Calculated properties

amorphous indium gallium oxide with an atomic In:Ga ratio of 1:1, O atom (neighbours Ga at 1.79 Å (which has 3 O), In at 2.08 Å (6 O), In at 2.15 Å (5 O); 2.95 Å from the defect) at an O vacancy (charge +1; the missing O was bonded to 1 In and 2 Ga; nearest metals In at 1.5 Å, Ga at 1.8 Å, Ga at 3.5 Å, Ga at 3.5 Å and In at 3.5 Å) / LAK on r2SCAN geometries (remark: not checked against measurements; a learned potential made the glass; this form is never the stable one in HSE06) / isotropic component of the ¹⁷O hyperfine tensor -23.3 MHz / principal value of A(¹⁷O) with the smallest magnitude -11.8 MHz / principal ¹⁷O hyperfine coupling constant of intermediate magnitude -12.5 MHz / principal value of A(¹⁷O) with the largest magnitude -45.6 MHz
surface reaction CH₃N(CH₂)NH₂* + O* ⟶ CH₃N(CH)NH₂* + OH* on the W(110) slab / optB88-vdW//rev-vdW-DF2 (remark: the same calculation in rev-vdW-DF2 missed its lab check) / activation energy Ea (reference: reactants adsorbed separately) 1.35 eV
monoclinic P21/c phase of ZrO₂ with 12.5% of its cations replaced by Ge plane by plane in adjacent cation planes normal to a of the polar phase, σ = 0, Zr₂₈Ge₄O₆₄ supercell / DFT (r2SCAN) (remark: not checked against measurements) / total energy relative to the ferroelectric orthorhombic phase (Pca21) -30.4 meV per formula unit
gaseous TaHF4, name: tetrafluorohydridotantalum / binary-encounter-Bethe (BEB) theory on Hartree-Fock orbitals with an ωB97M-V threshold (remark: not checked against measurements; Hartree-Fock's electronic state may differ from DFT's) / total ionization cross section at an incident electron energy of 200 eV 6.77 Å² / total ionization cross section at an incident electron energy of 500 eV 4.53 Å² / total ionization cross section at an incident electron energy of 1000 eV 2.90 Å²